DFT results

- ordered Cs2Hf0.5Ti0.5Cl6 [R-3m]: RPBE (remark: doubtful: it includes the strain energy of another functional's geometry) ΔEf -1.87 eV/atom
- In2BNAs2 [P3m1]: DFT (PBEsol) ΔEf 0.00 eV/atom
- KTiHf2O6 [Fm-3m]: MACE-MPA-0 (machine-learned potential) ΔEf -2.72 eV/atom
- In2GaAs2Sb [P-3m1]: WC (remark: doubtful: it includes the strain energy of another functional's geometry) ΔEf -0.02 eV/atom